Calculations on GaScIn2N4 (I4/mmm) (under 8 GPa) with DFT (PBEsol) (remark: without LO-TO splitting) yield an ω_max(Γ) of 610 cm⁻¹. Calculations on Hf2ZnN (R-3m) (+2.4% equibiaxial strain in (0001)) with PET-OMat-S (machine-learned potential) yield an average volume per atom of 16 Å³ per atom. Calculations on Ga4BSb5 (Imm2) with DFT (PBEsol) yield a formation enthalpy of 0.0 eV atom⁻¹. With DFT (PBEsol), we obtain for Pd3Se2 (R32) (at 5 GPa) (remark: without LO-TO splitting) an ω_max(Γ) of 245 cm⁻¹. With PET-OMat-S (machine-learned potential), we obtain for KNa2P (Fm-3m) an isotropic aggregate VP of 4.322 km/s, a shear sound speed (polycrystalline) of 2.409 km/s and a Debye temperature from elastic constants of 276.8 K. Calculations on Co3Rh (Pm-3m) with PET-OMat-S (machine-learned potential) yield an isotropic aggregate VP of 4.897 km/s, a shear sound speed (polycrystalline) of 2.974 km/s and a Debye temperature from elastic constants of 428.9 K. Calculations on SnHg4Se5 (I-4) with HSE06 hybrid DFT yield an average volume per atom of 31 Å³ per atom. With HSE06 hybrid DFT, we obtain for Yb2AgPtSb2 (P-4m2) an YbPtSb–YbAgSb mixing energy (F-43m endmembers as reference) of 6.309 meV atom⁻¹. With SCAN+rVV10, we obtain for LuNi2B2C (I4/mmm) (+1.5% uniaxial deformation along [001], cell otherwise fixed) a D(E) averaged from about 0.2 eV below to about 0.2 eV above EF of 0.489 states/eV per atom, an E(ε) − E(0) of 2.848 meV atom⁻¹ and a longitudinal stress in uniaxial tension (+) or compression (−) of 5.736 GPa. With MACE-MPA-0 (machine-learned potential), we obtain for Zr4N2TeSe (P-6m2) a G_VRH of 78.00 GPa, a Young's modulus (Voigt–Reuss–Hill average) of 201.2 GPa, a c11 of 245.0 GPa, a c12 of 100.8 GPa, a c13 of 120.4 GPa and a c33 of 264.9 GPa. With r2SCAN meta-GGA, we obtain for hexagonal CdS (uniaxial [1-100] strain of -0.5%) a softest optical mode frequency at q = 0 (negative if unstable) of 41.61 cm⁻¹, a κl,avg (300 K) of 14.20 W/mK, a lattice thermal conductivity perpendicular to the c axis at room temperature of 13.99 W/mK, a κL,c(300 K) of 14.63 W/mK and an average κL at room temperature (isotopically pure) of 14.95 W/mK. Experiment gives unstrained CdS (P63mc) a thermal conductivity of 0.16 W/(cm K) (283 K). Experiment gives unstrained CdS (greenockite, P63mc) a thermal conductivity of 14 W/(m K) (in the basal plane). Experiment gives unstrained CdS (wurtzite, P63mc) a thermal conductivity of 0.2 W/(cm K) (along c). Calculations on Hf3ZrV4Ge4 (I4mm) with PET-OMat-S (machine-learned potential) yield an average volume per atom of 17 Å³ per atom. Calculations on Cd2Hg3SSeTe3 (Cm) with SevenNet-0 (machine-learned potential) yield a shear sound speed (polycrystalline) of 1.179 km/s and a Debye temperature from elastic constants of 123.2 K. Calculations on ScMo5 (Cmmm) with HSE06 hybrid DFT yield a D(E) averaged from about 0.2 eV below to about 0.2 eV above EF of 0.451 states/eV per atom. Calculations on Ir2SnGeSe8 (P-1) with HISS yield a D(E) averaged from about 0.4 eV below to about 0.4 eV above EF of 0.456 states/eV per atom. With DFT (PBEsol), we obtain for TiIrCu (Cmcm) a softest optical mode frequency at q = 0 (negative if unstable) of 17.83 cm⁻¹.